Computed values

Calculations on the reaction Pt(CH3)(Cp)* → Pt(Cp)* + CH3* on Pt(111) with harmonic transition-state theory on RPBE//rev-vdW-DF2 yield a log10 of the backward rate constant in s⁻¹ (300 °C, per site at unit coverages) of -1.0.

Calculations on a C atom (in a molecule with no bond to the surface; bonded to 2 H, C and Ru) of intact adsorbed RuCpEt(CO)2 on α-cristobalite SiO2(101) with 4.9 single silanols per nm² (coverage 0.61 per nm²) with r2SCAN on r2SCAN+rVV10 geometries yield a Bader charge of C (ground state) of -0.13 e, a Bader charge of C (with the core hole, counting its charge) of -1.09 e and an adsorbate's gain of Bader electrons with the core hole (which overstates the charge transfer) of 0.05.